First-principles data

According to HSE06, Al4 Bi2 Ga1 In1 Sb4 (space group No. 8) has a formation energy of -0.18 eV per atom. According to r2SCAN, BeCu2SnS4 (space group I-42m) has a formation energy of -0.62 eV per atom. According to rev-vdW-DF2, Br1 H1 I1 La1 (space group No. 156) has a formation energy of -1.70 eV per atom. At the HSE06 level, Pt1 Sr3 (space group No. 182) shows a formation energy of -0.56 eV per atom. According to r2SCAN+rVV10, Co2 Nb1 Ru2 Ti1 (space group No. 44) (remark: doubtful: it includes the strain energy of another functional's geometry) has a formation energy of -0.11 eV per atom. At the LAK level, Hf1 Ir1 Sn1 (space group No. 216) (remark: doubtful: it includes the strain energy of another functional's geometry) shows a formation energy of -0.79 eV per atom. At the HSE06 level, Pb4 Se3 Sn1 Te2 (space group No. 166) shows a formation energy of -0.50 eV per atom. According to PBEsol, Mg2 Pb2 S1 Se3 (space group No. 156) has a formation energy of -0.76 eV per atom. According to r2SCAN, Cu1 Pt5 (space group No. 38) has a formation energy of -0.01 eV per atom. According to r2SCAN, BaAg2SnTeS2Se (space group P1) has a formation energy of -0.83 eV per atom. At the MACE-MPA-0 (machine-learned potential) level, Cd1 Cu2 Ge1 Se2 Te2 (space group No. 5) shows a formation energy of -0.28 eV per atom. According to PBEsol, LaCoNiGa5 (space group C2/m) has a formation energy of -0.53 eV per atom. At the PET-OMat-S (machine-learned potential) level, Co2 Ta1 (space group No. 63) shows a formation energy of -0.18 eV per atom. According to r2SCAN, Au1 C2 Rb1 (space group No. 131) has a formation energy of 0.08 eV per atom. According to BLYP, Ge3 S1 Se3 Sn1 (space group No. 107) has a formation energy of -0.24 eV per atom. At the SOGGA level, Ta3Nb3In2 (space group I4mm) shows a formation energy of -0.03 eV per atom. At the PBEsol level, K2 Li1 P1 (space group No. 63) shows a formation energy of -0.38 eV per atom. At the HSE06 level, Pd4 Pt1 Se1 (space group No. 12) (remark: doubtful: it includes the strain energy of another functional's geometry) shows a formation energy of -0.16 eV per atom. According to SOGGA, Au2 Bi2 Co1 Cu1 (space group No. 12) (remark: doubtful: it includes the strain energy of another functional's geometry) has a formation energy of 0.10 eV per atom. According to LAK, Fe1 I4 Li1 (space group No. 10) (magnetic ordering: ferromagnetic) (remark: doubtful: it includes the strain energy of another functional's geometry) has a formation energy of -0.80 eV per atom. At the HSE06 level, MnCoPdAu6 (space group Cm) (remark: doubtful: it includes the strain energy of another functional's geometry) shows a formation energy of -0.21 eV per atom. According to MACE-MPA-0 (machine-learned potential), Ta4NbMo (space group Amm2) has a formation energy of -0.07 eV per atom. At the PET-MAD-S 1.6 (machine-learned potential) level, Zr<sub>2</sub>SC MAX phase shows a formation energy of -1.60 eV per atom. According to LAK, As2 Pb1 Si1 (space group No. 122) (remark: doubtful: it includes the strain energy of another functional's geometry) has a formation energy of 0.03 eV per atom.